{"formula": "Cu2ZnGeSTe3", "sg": "No. 38", "case": "external pressure of 1.5 GPa", "xc": "r2SCAN meta-GGA", "electronic density of states near the Fermi level (within about 0.4 eV) [states/eV per atom]": 0.304}
{"formula": "ZrNi3Ge2", "sg": "P63/mmc", "xc": "DFT (PBEsol)", "V/N [Å³ per atom]": 13.6}
{"formula": "NbFe6Ge4Si2", "sg": "No. 191", "xc": "DFT (PBEsol)", "remark": "doubtful", "calculated density [g/cm^3]": 7.896, "average distance from each atom to its closest neighbor [Å]": 2.435, "lattice parameter a [Å]": 4.896, "lattice parameter c [Å]": 7.848, "⟨d⟩ from the Nb site to its 20 NNs [Å]": 2.973}
{"formula": "CsRb2TcO4", "sg": "No. 121", "xc": "r2SCAN meta-GGA", "remark": "doubtful: the cells may be in different spin or electronic states, so their differences needn't come from the stated change", "enthalpy of formation [eV per atom]": -1.70}
{"formula": "CoNi5", "sg": "No. 123", "xc": "PBEsol+SOC", "magnetization M [μB/atom]": 0.78}
{"formula": "Li2BaNb2O7", "sg": "I4/mmm", "xc": "DFT (PBEsol)", "hole effective mass (harmonic mean over directions) [m_e]": 1.488}
{"formula": "FeIr4", "sg": "No. 12", "case": "ε_biax = -1% in the (001) plane", "xc": "DFT (PBEsol)", "d_max from Fe to its first coordination shell [Å]": 2.675, "lattice strain perpendicular to the (001) planes [%]": 0.712}
{"formula": "La5Cd2Sn", "sg": "No. 140", "case": "-3.6% equibiaxial strain in (001), other strain components zero", "xc": "HSE12s", "calculated band gap [eV]": 0.00}
{"formula": "Co2Te", "sg": "No. 63", "xc": "r2SCAN+rVV10", "magnetization M [μB/atom]": 0.98}
{"formula": "La2NBr2", "sg": "No. 164", "xc": "SG4", "calculated band gap [eV]": 0.00}
{"formula": "MAX-phase Ta2GaC", "case": "+1.5% [1-100] uniaxial strain", "xc": "r2SCAN-L", "calculated band gap [eV]": 0.00}
{"formula": "Hf4Ru5Zn", "sg": "No. 123", "xc": "PET-MAD-S 1.6 (machine-learned potential)", "elastic tensor component C44 [GPa]": 70.33, "Poisson's ratio from the Hill-averaged bulk and shear moduli": 0.264, "polycrystalline longitudinal elastic wave velocity v_l [km/s]": 4.646, "isotropic aggregate V_S [km/s]": 2.630, "elastic Debye temperature θ_D [K]": 343.9}